Task: estimate the r²SCAN, of the electrons alone, at long wavelengths result for ordered Zr0.75Ti0.25O2 (I-42m).
Answer: birefringence δ 0.141 and index of refraction 2.292